Formula & Symmetry & System & observed & Theory & Remark & Result \\
\hline
hydroxylated α-Al$_{2}$O$_{3}$(0001) (15.3 bridging OH/nm²) & - & band of the O-H stretch of hydrogen-bonded OH bonded to two Al (2 modes per cell) at the reacting site before the step O-H* + HfI4 → O-HfI3* + HI, 1.4 nm² per periodic cell & - & rev-vdW-DF2 & such values missed their lab check in r2SCAN+rVV10 & intensity-weighted ⟨ν̃_harm⟩ 3425 cm^-1 \\
gas-phase dissociative electron attachment e⁻ + SiMe2(NHtBu) → SiMe2⁻ + NHtBu & - & - & - & r²SCAN-D4//ωB97X-D3(BJ) & not checked against measurements & thermochemical threshold at 0 K 2.62 eV \\
orthorhombic nickel monosilicide (NiSi) & Pnma & (1 1 1) surface, outer planes as cut: Si/Si/Ni/Si at depths of 0.0/0.1/0.2/0.4 Å, axes: 5.2 × 3.4 × 5.6 Å & NiSi (Pnma): work function 4.82 eV & r²SCAN+rVV10//rev-vdW-DF2 & not checked against measurements & E$_{vac}$ − E$_{F}$ 5.0 eV \\
rhodium thermal ALD on Rh(211), metal precursor [RhCl(PF3)2]2, co-reactant N2H4 & - & doses: 10 Pa for 2 s then 100 Pa for 10 s, with 5 s purges & - & a mean-field microkinetic model on optB88-vdW//rev-vdW-DF2 (worse than guessing on published processes) & this model missed its lab check; every site acts as a step edge in the model & maximum deposition temperature within the ALD window, scanned from 50 to 400 °C 325 °C \\
Y3Cu4Ge4 & Immm & r2SCAN structure, axes a < b < c & - & HSE06 + Boltzmann transport with a constant mean free path & not checked against measurements & transverse orbital magnetoresistance ratio averaged over three axes for field times mean free path of 100 T nm 1.5 %; transverse orbital magnetoresistance ratio averaged over three axes for field times mean free path of 1000 T nm 38 %; longitudinal orbital magnetoresistance Δρ/ρ at Bℓ = 100 T nm, averaged over three axes 0.49 %; longitudinal orbital magnetoresistance Δρ/ρ at Bℓ = 1000 T nm, averaged over three axes 9.3 % \\
amorphous multicomponent oxide with In, Ga and Zn cations in a mole ratio of 2:1:3 & - & In atom (bonded to 5 O; to 4 O without the defect; 2.72 Å from the defect) at interstitial H (charge -1; as a hydroxyl; nearest metals Zn at 2.4 Å, Zn at 2.6 Å, In at 2.7 Å, In at 2.7 Å and Zn at 2.8 Å) & - & r²SCAN & not checked against measurements; a learned potential made the glass; it may ionize in a larger cell; metals trap two of the electrons, and in HSE06 such forms are almost never as stable as charge +1; includes a lasting rearrangement of the glass; without the cell's charged background, about 0.2 eV higher per unit of positive charge; with the core hole its sign may differ & initial-state chemical shift of the In 1s binding energy from its mean in the defect-free film 0.31 eV; defect-induced initial-state shift in the In 1s binding energy of the same atom -0.08 eV \\
gaseous GeFI & - & name: fluoroiodogermylene & - & ωB97X-D3(BJ) & - & E$_{ZPE}$ 0.069 eV \\
gas-phase electron-impact dissociative ionization GaCl(OH) + e⁻ → OH⁺ + GaCl + 2e⁻ & - & - & - & CCSD(T)//ωB97X-D3(BJ) & not checked against measurements & thermochemical threshold at 0 K 14.99 eV \\
clean copper (111) surface & - & bis(ethylcyclopentadienyl)ruthenium adsorbed on a full inhibitor layer of acetic acid (bound by AcOH → C2H3O2* + ½ H2; 6.7 per nm²), less one molecule per cell,, in-plane cell area 1.48 nm² & - & r²SCAN+rVV10 & not checked against measurements & adsorption energy for molecular (undissociated) adsorption, negative if favourable -0.74 eV \\
aqueous-phase [Sn(C$_{6}$H$_{6}$O$_{7}$)(OH)$_{2}$(H$_{2}$O)$_{2}$] & - & distorted octahedral, singlet, ligand bound by 1 alcohol O and 1 carboxyl O, protonated at carboxyl O ×2; ligand, in any protonation state: citrate & - & B3LYP-D4/C-PCM with no outer waters & - & maximum harmonic vibrational wavenumber 3780 cm^-1 \\
a-InGaZnO$_{4}$ & - & Zn atom (bonded to 4 O at 1.92 to 2.03 Å), defect-free, melt-quenched sample 5 & - & LAK on r²SCAN geometries & such values missed their lab check; a learned potential made the glass & ⁶⁷Zn quadrupole coupling C_Q (eQV_zz/h) 15.0 MHz \\
(101) face of alpha-cristobalite SiO$_{2}$ carrying 4.9 hydroxyls per square nanometre as single silanols & - & C atom (in C10H10ClHf; bonded to H, 2 C and Hf; one of 10 alike) of the adsorbed product of the step O-H* + HfCp2Cl2 → O-Hf(C5H5)2Cl* + HCl, adsorbed at a surface density of 0.61 × 10¹⁴ per cm² & - & HSE06 ΔSCF on r²SCAN+rVV10 geometries & not checked against measurements; the product may have lower forms & core-level C 1s binding-energy shift (relative to C bonded to H, 2 C and Hf in gaseous HfCp2Cl2) 0.00 eV \\
adsorbate-free W(110) & - & C atom (in C2H5S; bonded to 2 H, C and S) of the adsorbed product of the step EtSH → SEt* + H* (EtSH dissociates at a bond to H), adsorbed at a surface density of 0.88 × 10¹⁴ per cm² & - & PBEsol ΔSCF on r²SCAN+rVV10 geometries & not checked against measurements; the product may have lower forms & core-level C 1s binding-energy shift (relative to C bonded to 2 H, C and S in gaseous EtSH, after adding the adsorbate-free surface's work function) -1.71 eV \\
tetragonal (P42/nmc) ZrO2 with Al on 3.12% of the cation sites, Gd on 3.12% of the cation sites and compensating vacancies on 1.56% of the O sites & - & stress-free, one quasi-random Zr30AlGdO63 cell & - & LDA & the same calculation in r2SCAN+rVV10 missed its lab check & energy relative to the polar orthorhombic Pca2_1 phase -26.5 meV per formula unit \\
Se–Pb pair (neutral atoms, isolated) & - & minimum-energy electronic state among those found & - & scalar-relativistic r²SCAN & - & E$_{HOMO}$ at R = 0.35 Å -4.54 eV; E$_{HOMO}$ at R = 0.4 Å -3.99 eV; E$_{HOMO}$ at R = 0.45 Å -3.46 eV; E$_{HOMO}$ at R = 0.5 Å -2.96 eV; E$_{HOMO}$ at R = 0.6 Å -2.76 eV; E$_{HOMO}$ at R = 0.7 Å -2.23 eV \\
gaseous TaCl & - & - & - & ωB97M(2)//PBE0-D3(BJ) & spin-orbit coupling is treated only roughly; a ground state's spin is unsure; the program warned about an electronic state & energy of the quintet relative to the triplet 10.8 kJ/mol; energy of the broken-symmetry singlet relative to the triplet 31.2 kJ mol⁻¹ \\
5-layer stack of WSe2 in AbA BaB CbC BaB AbA stacking & - & stacking listed bottom to top, anions in uppercase & - & r²SCAN+rVV10 & - & vertical distance between the adjacent surface atomic planes of layers 1 and 2, counted from the bottom 3.266 Å; vertical distance between the adjacent surface atomic planes of layers 2 and 3, counted from the bottom 3.273 Å; vertical distance between the adjacent surface atomic planes of layers 3 and 4, counted from the bottom 3.273 Å; vertical distance between the adjacent surface atomic planes of layers 4 and 5, counted from the bottom 3.266 Å \\
charge-compensated Zn-doped tetragonal Hf$_{0.5}$Zr$_{0.5}$O$_{2}$ (P42/nmc) with Zn on 9.38% of cation sites and vacancies on 4.69% of O sites & - & stress-free, Zr$_{15}$Hf$_{14}$Zn$_{3}$O$_{61}$ SQS supercell, one configuration & - & r²SCAN+rVV10 & this method missed its lab check; the tetragonal cell is distorted, and is tetragonal only on average & ε$_{r}$^S (static, mean) 25.3; minimum principal value of the static relative permittivity tensor at fixed strain 23.4; intermediate principal clamped static permittivity ε^S 24.8; ε$_{max}$^S (static, largest principal value) 27.7 \\
Ar–Sr pair (neutral atoms, isolated) & - & CM-frame energies, classical scattering off the repulsive wall of the lowest electronic state found & - & scalar-relativistic CCSD(T) & not checked against measurements; less sure, as one determinant describes the pair poorly & momentum-transfer cross section at 100 eV 4.56 Å²; momentum-transfer cross section at 300 eV 2.57 Å²; momentum-transfer cross section at 1000 eV 1.21 Å² \\
amorphous organosilicate dielectric (SiCOH) averaging 0.67 methyl groups per silicon atom (simulated as Si$_{27}$C$_{18}$O$_{45}$H$_{54}$) & - & reaction Si-O + HBr → Si-Br + H-O of one molecule with one Si-O bond, scission of a representative 1.61 Å bond, with 4 O around the attacked silicon and 2 Si subtending 145° at the leaving oxygen & - & r²SCAN+rVV10 & this method missed its lab check on reaction energies; the glass is a bond-switching model & G(products) − G(reactants) at 25 °C with each gas at 1 bar 1.16 eV; G(products) − G(reactants) at 400 °C with each gas at 1 bar 1.72 eV; G(products) − G(reactants) at 900 °C with each gas at 1 bar 2.43 eV \\
reaction Ru(C6H6)(chd)* → Ru(C6H6)* + chd* on Ru(0001) precovered with 1.3 chd per nm² & - & 1.59 nm² cell, chd: 1,3-cyclohexadiene & - & r²SCAN+rVV10//rev-vdW-DF2 & the same calculation in rev-vdW-DF2 missed its lab check on clean surfaces' barriers; the search may have missed a lower arrangement of the layer; only an estimate, as no saddle converged & transition-state energy relative to the adsorbed reactant 3.71 eV; E$_{a}$,app (from the gas-phase reactant) 2.19 eV \\
gas-phase fragmentation [PtCl4]⁺ (rearranged structure) → [PtCl3]⁺ + Cl & - & - & - & ωB97M-V//ωB97X-D3(BJ) & not checked against measurements; a ground state's spin is unsure & energy change on dissociation at 0 K 1.47 eV \\
cubic Y2O3 & Ia-3 & K on Y's site, on the 8a site with 6 O neighbours at a mean 2.28 Å & - & DD-RSH-CAM & - & d$_{NN}$(K–O) at q = -2 2.59 Å; distance of the K atom from the lattice site, charge -2 0.00 Å \\
gaseous Te(CF3)⁺ & - & triplet, cation of: (trifluoromethyl)tellurium & - & ωB97M-V//ωB97X-D3(BJ) & the singlet is spin-contaminated, so the true gap is probably about twice this & S–T gap E$_{singlet}$ − E$_{triplet}$ (without ZPVE) 0.34 eV \\